PBEsol ΔSCF on r2SCAN+rVV10 geometries predicts that a C atom (in C4H13AlNO; bonded to 3 H and C) of the adsorbed product of the step O-AlH2(NEtMe2)* + H2O → O-AlH(OH)(NEtMe2)* + H2 (earlier: AlH3(NEtMe2) binds at O-H and loses H as H2) on (0001)-oriented α-Al2O3 with its surface hydroxylated to 15.3 bridging OH per nm² (at a coverage of 0.73/nm²) (remark: not checked against measurements; the product may have lower forms) has a core-level C 1s binding-energy shift (relative to C bonded to 3 H and C in gaseous AlH3(NEtMe2)) of -1.85 eV.
PBEsol ΔSCF on r2SCAN+rVV10 geometries gives a C atom (bonded to H and 3 C; one of 3 alike) of intact adsorbed La(iPrCp)3 on α-cristobalite SiO2(101) with 4.9 single silanols per nm² (coverage 0.61 per nm²) (remark: not checked against measurements) a core-level C 1s binding-energy shift (relative to C bonded to H and 3 C in gaseous La(iPrCp)3, a mean over 3 such atoms) of -0.47 eV.
HSE06 ΔSCF on r2SCAN+rVV10 geometries gives a C atom (bonded to 4 C; one of 2 alike) of intact adsorbed 2,2,6,6-tetramethyl-3,5-heptanedione (enol) on hydroxylated monoclinic HfO2(-111), with 2.3 terminal OH and 2.3 bridging OH per nm² (coverage 0.57 per nm²) (remark: not checked against measurements; at best metastable, as a reacted form is lower) a core-level C 1s binding-energy shift (relative to C bonded to 4 C in gaseous Hthd, a mean over 2 such atoms) of 0.01 eV.